magnesium titanium oxide Mg6TiO8 (Fm-3m) | HSE06 hybrid DFT | calculated widest gap near the Fermi level 5.543 eV | calculated gap between filled and empty levels 5.543 eV
intermetallic RuPt12Pd3 (P4/mmm) | AM05 | density of states within about 0.4 eV of the Fermi level 1.491 states/eV per atom
alpha-UO3 (P-3m1), (10-10) surface, 9.8 Å film | DFT (PBEsol) | surface energy 0.7 J/m2
intermetallic Au3In4Sn2 (P-3m1), neutral missing tin atom, 36-atom cell, chemical potentials of the pure elements | PET-OMat-S (machine-learned potential) | defect formation energy 0.6 eV
Ti2Mn2Ir2GaSi (P-4m2) | r2SCAN meta-GGA | density of states within about 0.4 eV of the Fermi level 0.542 states/eV per atom | spin polarisation near the Fermi level -71.83 % | largest spin moment on one atom 0.608 μB
intermetallic Hf3Mn2Ir (P4/mmm) | r2SCAN meta-GGA | net moment 0.1 μB/atom
iron aluminum silicide FeAl3Si2 (Pbcn), bismuth incorporated on the silicon sublattice, 1/8 substitution | r2SCAN meta-GGA | substitution energy 1.8 eV
intermetallic Ba6IrPt2 (R-3), silver incorporated on the iridium sublattice, 1/4 substitution | r2SCAN meta-GGA | substitution energy -0.1 eV